{"compound": "clean Ru(0001)", "system": "C atom (in C2H6NSi; bonded to 3 H and N; one of 2 alike) of reacted SiH3(NMe2) (split into C2H6NSi (on Ru) and 3 × H (on Ru)), at a coverage of 0.99/nm²", "method": "r2SCAN+rVV10", "remark": "other products may be lower", "shortest C–H bond length [Å]": 1.09, "longest C–H bond length [Å]": 1.10, "interatomic distance between bonded C and N atoms [Å]": 1.45, "height h above the top non-H atom of the adsorbate-free slab [Å]": 4.1}